formula; space group; system; theory; remark; relative change in the (001) interplanar spacing [%]
tetragonal Au8O3S; P-42m, #111; under biaxial strain of +1.6% in the (001) plane; DFT-PBEsol; -; -2.940
chalcopyrite CuGaSe2; I-42d; +1.2% biaxial strain in the (001) plane; DFT (r2SCAN); -; -1.399
MnFePd6; P4/mmm; +1.5% biaxial strain in the (001) plane; DFT-PBEsol; -; -1.905
MgNd2Cu2; P4/mbm; -1.6% biaxial strain in the (001) plane; DFT-PBEsol; -; 2.228
Si5C4Ge; I-4; -0.5% biaxial strain in the (001) plane; DFT-PBE; -; 0.327
rutile MnF2; P42/mnm; +1.2% biaxial strain in the (001) plane; DFT-PBEsol; not the ground state; -1.131
Fe4AsP; P4mm; -2.4% biaxial strain in the (001) plane; DFT-PBEsol; -; 2.184
Sr2RuNbO6; I4/m; -1.6% biaxial strain in the (001) plane; DFT-PBEsol; -; 1.181
HfZrTi2O8; I-4; +2.4% biaxial strain in the (001) plane; DFT-PBE; -; -1.795
rutile HfO2; P42/mnm; -1.5% biaxial strain in the (001) plane; DFT-PBE; -; 0.979
AgCu2Ga; P4/mmm; +3% biaxial strain in the (001) plane; DFT (r2SCAN); -; -5.031
tetragonal CuFe7C2; P4/mmm, #123; under biaxial strain of -1.5% in the (001) plane; DFT (LDA); -; 0.925
tetragonal CsKY2Cd2N4; I-42m, #121; under biaxial strain of +1.6% in the (001) plane; DFT-PBEsol; -; -0.590
tetragonal SnP; I4mm, #107; under biaxial strain of -2% in the (001) plane; DFT-PBE; -; 1.679
tetragonal Cs2HgO2; I4/mmm, #139; under biaxial strain of +1% in the (001) plane; DFT-PBE; -; -0.632
tetragonal GeSiC2; P-4m2, #115; under biaxial strain of -2.25% in the (001) plane; DFT-PBE; -; 1.473
α-SnO; P4/nmm, #129; under biaxial strain of -3% in the (001) plane; PBE+D3(BJ); -; 1.458
GeSc2Se2Te2; I-4m2; +1.6% biaxial strain in the (001) plane; DFT (r2SCAN); -; -0.346
tetragonal GeSi3; P-4m2, #115; under biaxial strain of -4.5% in the (001) plane; DFT-PBEsol; -; 3.634
tetragonal MnS; I-4m2, #119; under biaxial strain of +2% in the (001) plane; DFT-PBE; -; -2.619
tetragonal Fe2Pt3Ni3; P4mm, #99; under biaxial strain of -1% in the (001) plane; DFT-PBEsol; -; 1.276
argutite (GeO2); -; under biaxial strain of +0.75% in the (001) plane; DFT-PBE; -; -0.440
CuInSe2; P-4m2; +2% biaxial strain in the (001) plane; DFT (r2SCAN); -; -2.646
tetragonal TiNbCo4Al2; P-4m2, #115; under biaxial strain of +1% in the (001) plane; DFT-PBE; -; -1.083
tetragonal CsMn2P2; I4/mmm, #139; under biaxial strain of +1.6% in the (001) plane; DFT-PBEsol; -; -1.187
tetragonal NbP; I4_1md, #109; under biaxial strain of -2% in the (001) plane; DFT-PBE; -; 2.052
tetragonal Ti2RuAl3; I-4m2, #119; under biaxial strain of +2.4% in the (001) plane; DFT-PBEsol; -; -2.624
BaSrZr2O6; Pmm2; +1.5% biaxial strain in the (001) plane; DFT (r2SCAN); -; -0.783
tetragonal Fe3Co2Mn; P4/mmm, #123; under biaxial strain of -2% in the (001) plane; DFT-PBE; -; 2.484
tetragonal Ba2ZrTiO6; P4mm, #99; under biaxial strain of -2.4% in the (001) plane; DFT-PBE; -; 4.069
tetragonal TiWO4; I-4m2, #119; under biaxial strain of -0.75% in the (001) plane; DFT (r2SCAN); -; 0.319
tetragonal AgPb4O4Cl; P4/n, #85; under biaxial strain of -2.25% in the (001) plane; rev-vdW-DF2; -; 1.064